Crystal; System; Method; Remark; Reaction energy from separated reactants to product [eV]
Si(110):H (1 H per top Si); "etch step (*Si)(*SiH)SiF2 + F2(g) → (*SiH)SiF3 + *SiF (F2 breaking the Si-Si back bond; once the site has reacted with 1 HF), simulation cell of 1.25 nm²"; r2SCAN+rVV10; not checked against measurements; -8.57